Calculations on In_Sn in HfSnS4 (P-3m1) (on 1 of 4 sublattice sites) with PBE+D3(BJ) yield a lattice parameter a of 3.642 Å, a cell parameter along the c axis of 11.44 Å, an avg. dopant–NN distance (6 neighbors) of 2.609 Å and a relative change in mean atomic volume of -1.072 %.

Calculations on a two-dimensional (2D) nanosheet of WVS4 (C2/m) (number of layers: 4) with r2SCAN+D3(BJ)-ATM yield a density of states within about 0.2 eV of the Fermi energy of 0.433 states/eV per atom.

With PBE+D3(BJ), we obtain for 1T-HfTe2 (P-3m1) a density of states within about 0.4 eV of the Fermi energy of 0.292 states/eV per atom.

With PBE0@PBE, we obtain for 8H-ZnS a theoretical widest gap in the density of states around EF of 4.094 eV and a theoretical E_LUMO − E_HOMO of 4.094 eV. Measurements on it find a band gap of 3.83 eV (8H).

With r²SCAN, we obtain for rock-salt YBi (Fm-3m) a density of states within about 0.2 eV of the Fermi energy of 0.114 states/eV per atom.

With PBE, we obtain for the (100) Cu2AlN2I surface (I-4m2) (7.6 Å slab) a density of states within about 0.2 eV of the Fermi energy of 0.650 states/eV per atom.

With PBEsol+D3(BJ), we obtain for Sn substituting for In in InAl2N3 (P21) (1 in 4) (remark: doubtful) a total spin magnetic moment of the cell of 0.090 Bohr magnetons and a largest atomic spin magnetic moment of 0.011 Bohr magnetons.

Calculations on the (11-20) Li2TaNbO6 surface (R-3) (10.3 Å slab) with PBEsol yield an E_vac − E_CBM of 3.9 eV.